Crystal & Case & Method & Remark & Vacuum level shift relative to the unmodified surface, referenced to the electrostatic potential deep in the slab [eV] \\
\hline
fluorinated wurtzite ZnO(0001) surface with 5.6 bridging F atoms per nm², following uptake of 5.5 HF molecules per nm² & 1.08 nm² supercell & r2SCAN+rVV10 & a rebuilt layer, which a real surface needn't reach; the polar slab has an unscreened field & -1.00 \\
initially bare amorphous InGaZnO4, after replacing 1.7 O per nm² by 2 Cl each & 1.16 nm² cell & RPBE//r2SCAN+rVV10 & one patch of a glass that a learned potential made & 0.49 \\
HF-covered AlN(10$\bar{1}$0) (3.2 HF/nm², initially bare) & 0.93 nm² supercell & RPBE//r2SCAN+rVV10 & - & 1.24 \\
hydroxylated monoclinic ZrO$_2$ ($\bar{1}$11) surface with 4.5 bridging OH/nm², after uptake of 1.5 HF/nm² & 1.33 nm² supercell & rev-vdW-DF2//r2SCAN+rVV10 & a rebuilt layer, which a real surface needn't reach & 0.08 \\
HF/Si(100) at a coverage of 0.8 HF per nm², starting from the clean p(2×2) buckled-dimer surface & 1.18 nm² supercell & RPBE//r2SCAN+rVV10 & r2SCAN+rVV10 missed its lab check on level shifts & 0.11 \\
initially bare anatase TiO2(101), after replacing 5.2 O per nm² by 2 Cl each & 1.16 nm² cell & HSE06//r2SCAN+rVV10 & - & 1.58 \\
siloxane-bridged α-quartz SiO$_2$(0001) with 0.7 HBr/nm² adsorbed on the bare surface & 1.44 nm² supercell & HSE06//r2SCAN+rVV10 & a rebuilt layer, which a real surface needn't reach & -0.17 \\
rearranged form of fluorinated β-Ga2O3(010), with terminal F and bridging F, after replacing 1.5 O per nm² by 2 F each & 1.37 nm² supercell & r2SCAN+rVV10 & - & -0.26 \\
a rearranged form of amorphous Al2O3 with OH, after replacing 5.4 OH per nm² by F & 1.11 nm² cell & r2SCAN+rVV10 & a rebuilt layer, which a real surface needn't reach; one patch of a glass that a learned potential made & 1.64 \\
Cl-adsorbed Ge(100) (θ = 3.1 Cl/nm², clean starting surface: p(2×2), buckled dimers) & 1.28 nm² supercell & rev-vdW-DF2//r2SCAN+rVV10 & r2SCAN+rVV10 missed its lab check on level shifts & 0.90 \\
hydroxylated m-HfO$_2$ ($\bar{1}$11) surface, terminal OH density 2.3 nm⁻² and bridging OH density 2.3 nm⁻², following replacement of 1.5 OH nm⁻² by F & 1.31 nm² supercell & RPBE//r2SCAN+rVV10 & - & 0.15 \\
otherwise clean (10$\bar{1}$0) surface of β-Si$_3$N$_4$ at an adsorbed HF coverage of 2.3 nm⁻² & 1.32 nm² supercell & HSE06//r2SCAN+rVV10 & a rebuilt layer, which a real surface needn't reach & -0.28 \\
initially bare bixbyite In2O3(111), after replacing 1.7 O per nm² by 2 F each & 1.78 nm² cell & HSE06//r2SCAN+rVV10 & - & 0.46 \\
monolayer MoS$_2$ with 8.6 O per nm² adsorbed & 1.40 nm² supercell & r2SCAN+rVV10 & a rebuilt layer, which a real surface needn't reach & 1.20 \\
chlorine-terminated (100) surface of Si$_{0.5}$Ge$_{0.5}$ in the 2×1 reconstruction, each dimer atom singly capped, following adsorption of 0.8 oxygen atoms per square nanometer & 1.23 nm² supercell & rev-vdW-DF2//r2SCAN+rVV10 & a rebuilt layer, which a real surface needn't reach; one random arrangement of the alloy; r2SCAN+rVV10 missed its lab check on level shifts & 0.00 \\
initially bare MgO(100), after replacing 11.4 O per nm² by 2 F each & 1.41 nm² cell & HSE06//r2SCAN+rVV10 & a rebuilt layer, which a real surface needn't reach; the slab may be too thin & 1.17 \\